DFT results

1. CuAlSiTe4 (I-4), -3% biaxial strain in the (001) plane: HSE06 lattice constant a 5.915 Å, c-axis length 11.59 Å, ρ 5.152 g/cc, nearest-neighbor distance averaged over all atoms 2.549 Å, minimum first-shell coordination distance d_min of Si 2.528 Å, longest Si–X distance (X = first-shell neighbor) 2.528 Å; vs experiment: unstrained CuAlSiTe4 (tetragonal): density 4.86 g/cm³ (calculated from X-ray cell)
2. Co2FeIr12 (I4/m): PET-OMat-S (machine-learned potential) cell volume per atom 13.8 Å^3/atom
3. Bi2Y4Se9 (P-1): MACE-MPA-0+D3(BJ) (machine-learned potential) formation energy per atom -1.39 eV atom⁻¹
4. ordered Si0.5Ge0.4Sn0.1 (Imm2): GAM calculated bandgap energy 0.21 eV